Simulation summary

Within DD-PBE0, H interstitial in an amorphous In-Ti mixed oxide (In:Ti = 5:1 by moles of metal) (remark: a learned potential made the glass; not checked against measurements; single trapped electrons weren't searched, and may be lower in hybrids) is found to have a sample-to-sample spread (1σ) in the +1/-1 transition level, with each charge at its most stable site and only the hydride form at charge -1 of 0.11 eV and a σ[ε(+1/-1)] over samples, each charge at its lowest-energy site of 0.04 eV.

An O atom (bonded to 1 In and 3 Zn; 3.49 Å from the defect) at an O vacancy holding one H (charge -1; as H on metal; the missing O was bonded to 1 In and 2 Zn; nearest metals Zn at 1.7 Å, In at 1.9 Å, Zn at 2.0 Å, Zn at 3.1 Å and Zn at 3.4 Å) in amorphous In-Zn oxide (In:Zn = 1:1) was studied in DFT (r2SCAN) (remark: such values missed their lab check; a learned potential made the glass; it may ionize in a larger cell; metals trap two of the electrons, and in HSE06 such forms are almost never as stable as charge +1), where its NQCC C_Q for ¹⁷O equals 3.23 MHz and its η (EFG) equals 0.49.

Within optB88-vdW//rev-vdW-DF2, SiH3 adsorbed on Si-terminated IrSi(011) (axes b < a < c) precovered with 4.4 PF3 per nm² (1.57 nm² cell) (remark: the same calculation in rev-vdW-DF2 missed its lab check on clean surfaces; an adsorbed state may be short-lived) is found to have an energy of formation from SiH4(g) and H2(g) of -0.43 eV and a change in adsorption energy relative to the clean surface (positive = weaker binding) of 0.84 eV.

AlMe2(OiPr) adsorbed on GaN(0001), with OH on three in four of the top Ga atoms and H2O on the rest (coverage 0.95 per nm², reacted: AlC5H14O (with H from the surface, on O)) was studied in r2SCAN+rVV10 (remark: not checked against measurements; the slab has an unscreened polarization field; counts from the monomer, though the vapour can be largely dimers; the surface is metastable, as it has a lower form; other products may be lower), where its adsorption energy with surface reaction, referenced to the gas-phase molecule (exothermic negative) equals -2.26 eV.

A Cl atom (in Cl4W; bonded to W; one of 3 alike) of the adsorbed product of the step WCl5 → WCl4* + Cl* on adsorbate-free Pt (111) facet (at a coverage of 0.94/nm²) was studied in PBEsol ΔSCF on r2SCAN+rVV10 geometries (remark: its lab check passed, but had no case like this; the program warned about the relaxation's electronic state; the product may have lower forms), where its Cl 2p3/2 core-level binding energy (CLBE, Fermi-level reference, aligned to one measured peak) equals 198.12 eV.

Within hybrid DFT (HSE06), interstitial O near the interface of amorphous ZrO2 on amorphous Al2O3 (0.9 Å into the amorphous Al2O3 from interface 1, bonded to 2 Al + 1 Zr at charge +2, bonded to 3 Al at charge -2) (remark: one site in one model; its depth differs with its charge; this method missed its lab check) is found to have an A_iso(17O) of the atom with the highest spin population, q = -1 of -89.0 MHz.

Within DFT (PBEsol), Al diffusion along the Σ19 (331)[1-10] symmetric tilt grain boundary in fcc Cu (remark: the same calculation in r2SCAN missed its lab check) is found to have a segregation energy relative to the most stable site in bulk Cu (negative = favourable) of -0.14 eV.

An O atom (bonded to 4 In; 2.88 Å from the defect) at an O vacancy holding one H (charge -1; as H on metal; the missing O was bonded to 3 In; nearest metals In at 2.0 Å, In at 2.1 Å, In at 2.3 Å, In at 3.1 Å and In at 3.3 Å) in amorphous In-Ga-Zn-O (In:Ga:Zn = 4:1:1) was studied in DFT (r2SCAN) (remark: such values missed their lab check; a learned potential made the glass; metals trap two of the electrons, and in HSE06 such forms are almost never as stable as charge +1; includes a lasting rearrangement of the glass), where its NQCC C_Q for ¹⁷O equals 1.75 MHz and its η (EFG) equals 0.71.

The removal of one surface atom as WI4(g) on W(110) slab, initially bare, with I surface coverage of 4.7 atoms per square nanometre (A = 0.85 nm² per surface cell) was studied in r2SCAN+rVV10 (remark: not checked against measurements; an upper bound), where its ΔE_removal at the most favorable site found, with any ligands drawn from the surface equals 12.32 eV.

CH3CH2O on the cymene-covered Ru(0001) surface (0.6 cymene nm⁻²) (1.59 nm² cell, cymene: p-cymene) was studied in rev-vdW-DF2, where its minimum adsorbate–surface O–Ru distance equals 2.14 Å, its internal C-H bond length of the adsorbate equals 1.10 Å, its internal C-C bond length of the adsorbate equals 1.51 Å and its internal C-O bond length of the adsorbate equals 1.45 Å.

The reaction As-As + HF → As-F + H-As of one molecule with one As-As bond in As2Se3 in non-crystalline form (one 2.57 Å target bond screened for a low TS, attacked As coordinated by 2 Se and 1 As, leaving As coordinated by 2 Se and 1 As at 93° and 104° to the bond) was studied in PBE0-D3(BJ) on r2SCAN+rVV10 geometries (remark: a learned potential made the glass), where its calculated E_g (Γ point, unreacted cell without the molecule) equals 2.53 eV, its calculated zone-center band gap of the supercell with the intact molecule next to the reaction site equals 2.50 eV and its calculated product-state energy gap of the cell at the Gamma point equals 2.64 eV.

Within rev-vdW-DF2, the band of the bend of HfH bonded to two Cl and two O (mixed with the motion of the slab's own bonds; Si-O stretch of OH bonded to Hf and Si; one mode per cell) at the reacting site after the step O-HfCl3* + H2 → O-HfHCl2* + HCl (earlier: HfCl4 binds at O-H and loses Cl as HCl) on Q³ α-cristobalite SiO2(101) surface (4.9 SiOH nm⁻²) (A_cell = 1.6 nm²) (remark: not checked against measurements; the product may have lower forms; less sure, as it couples to atoms that were held) is found to have an infrared band strength per cell for out-of-plane polarisation of 96 km/mol.

Within HISS, Si on Ga's site with added H near the interface of Al2O3 on cation-terminated In0.5Ga0.5As(001) (In0.5Ga0.5As side, 3.7 Å from interface 1, i.e. the upper (001) face of In0.5Ga0.5As with cation termination meeting Al2O3) (remark: one site in one model; includes a wider rearrangement of the stack; not checked against measurements) is found to have a binding energy of H relative to a free H atom (positive if bound), charge state 0 before and after binding of 2.37 eV.

A K-on-Si substitution in zirconium disilicide (ZrSi2) (space group Cmcm, no. 63) (most stable of the symmetry-inequivalent sites) was studied in RPBE on r2SCAN geometries (remark: not checked against measurements), where its dissolution energy of K with elemental bulk K and Si as reference states equals 4.36 eV.

An O atom (bonded to 3 In; 3.32 Å from the defect) at interstitial H (charge +1; as a hydroxyl; nearest metals In at 2.6 Å, In at 2.6 Å, In at 2.6 Å, In at 2.8 Å and In at 3.2 Å) in amorphous In-Ga oxide (In:Ga = 3:1) was studied in HSE06 on r2SCAN geometries (remark: such values missed their lab check; a learned potential made the glass; includes a lasting rearrangement of the glass), where its NQCC C_Q for ¹⁷O equals 6.33 MHz.

Within LAK on r2SCAN geometries, a Ga atom (bonded to 4 O; 2.72 Å from the defect) at interstitial H (charge -1; as H on metal; nearest metals Ga at 1.5 Å, Ga at 2.7 Å, Ga at 2.8 Å, Ga at 3.2 Å and Zn at 3.4 Å) in amorphous gallium zinc oxide with an atomic Ga:Zn ratio of 5:1 (remark: such values missed their lab check; a learned potential made the glass; usually not the lowest form at this charge) is found to have a ⁷¹Ga C_Q of -23.5 MHz.

An In atom (bonded to 6 O; to 5 O without the defect; 2.66 Å from the defect) at interstitial H (charge +1; as a hydroxyl; nearest metals Zn at 2.3 Å, Zn at 2.5 Å, In at 2.7 Å, In at 2.7 Å and In at 2.7 Å) in amorphous indium zinc oxide with an atomic In:Zn ratio of 1:2 was studied in DFT (r2SCAN) (remark: not checked against measurements; a learned potential made the glass; without the cell's charged background, about 0.2 eV higher per unit of positive charge; with the core hole its sign may differ), where its initial-state chemical shift of the In 1s binding energy from its mean in the defect-free film equals -0.20 eV and its ΔE_B(In 1s, initial state) with respect to the same site in the defect-free cell equals 0.18 eV.

Within HSE06 on r2SCAN geometries, an In atom (with a share of the trapped electrons; neighbours O at 2.12, 2.14 and 2.15 Å; nearest metal Ga at 2.72 Å; 3.57 Å from the defect) at interstitial H (charge -1; as a hydroxyl; nearest metals Ga at 2.5 Å, Ga at 2.5 Å, Ga at 2.7 Å, Ga at 2.9 Å and Zn at 2.9 Å) in amorphous In-Ga-Zn-O (In:Ga:Zn = 1:4:1) (remark: such values missed their lab check, which had only other elements; a learned potential made the glass; metals trap two of the electrons, and in HSE06 such forms are almost never as stable as charge +1; includes a lasting rearrangement of the glass) is found to have a ¹¹⁵In NMR quadrupolar coupling parameter C_Q of -343 MHz and a η (EFG) of 0.33.

[Cr(NO3)2(H2O)4]+ (solvent: water) (octahedral, quartet, ligand bound by 2 O; ligand, in any protonation state: nitrate) was studied in ωB97M-V/SMD//B3LYP-D4 with 12 explicit outer waters, where its intrinsic atomic orbital charge summed over the explicit outer waters equals 0.53 e.

The reaction CH3(g) + H* → CH4(g) (abstraction by a radical) at a surface Ge atom next to Si on H-saturated Si(001)-(2×1) surface (lateral cell size 2.36 nm²) was studied in HSE06-D3(BJ)//r2SCAN+rVV10 with a ωB97M-V cluster correction (remark: not checked against measurements), where its binding energy of the reactant to the surface (negative if bound) equals -0.15 eV, its energy of reaction ΔE_r (reactants and products both separated) equals -1.58 eV, its pre-desorption reaction energy E_rxn (vs. separated reactants) equals -1.73 eV and its volatile by-product desorption energy equals 0.15 eV.

CH2CCH adsorbate on Al/Cu-terminated η2-CuAl(001) slab (axes b < c < a) was studied in rev-vdW-DF2 (remark: this method missed its lab check), where its energy of formation from CH4(g) and H2(g) equals 3.37 eV.

Within ωB97M-V/SMD//B3LYP-D4, the first transition state in the aqueous cleavage of the Hf-O bond of Hf(OSiH3)2(OH)-OSiH3 (a cluster model of a silicate of Hf) by HF (3 further explicit waters, etchant at 1 mol/L, a path on which the metal first binds the new group; at this point: Hf-F forms) is found to have a WBI of the Hf–O bond to the leaving group of 0.80, an IAO-derived charge of the hafnium center of 1.73 e, a partial charge on the leaving oxygen from intrinsic atomic orbital analysis of -0.93 e and a Wiberg bond index of the forming Hf–F bond of 0.14.

Within hybrid DFT (HSE06), Si-Sn co-doped m-HfO2 (P21/c), 6.25 cat% Si and 6.25 cat% Sn (zero stress, one Hf28Si2Sn2O64 special quasirandom structure (SQS)) (remark: not checked against measurements) is found to have a shortest pseudocubic lattice parameter of 5.094 Å, a median of the three pseudocubic lattice parameters of 5.099 Å and a length of the longest pseudocubic cell edge of 5.353 Å.

A P-on-Si substitution next to a B-on-Si substitution in sinoite (disilicon dinitride oxide) (charge +1, spin 1/2, about C1 symmetry, nucleus: O with 2 Si at 1.61 to 1.65 Å, 2.69 Å from the atom with the most spin) was studied in DD-PBE0 on HSE06 geometries (remark: not fully relaxed), where its ¹⁷O Fermi contact term equals -12.9 MHz, its ¹⁷O anisotropic hfi parameter (A∥ − a)/2 equals -3.98 MHz, its ¹⁷O C_Q equals -5.45 MHz and its Voronoi atomic spin population ρ equals 0.021 electrons.